Simulation summary

According to SevenNet-l3i5 (machine-learned potential), Si4GeC3 (space group P3m1, no. 156) (remark: doubtful: it relaxed to a cell whose proportions differ from the given one's by over 8%) has an energy of mixing from SiC and SiGe in the P63mc structure of 179.4 meV/atom.

At the GFN1-xTB (tight binding) level, Si4Ge3C (space group P3m1, no. 156) (remark: doubtful: the cell and its end members may not have kept one structure) shows an energy of mixing from SiC and SiGe in the P63mc structure of 171.3 meV/atom.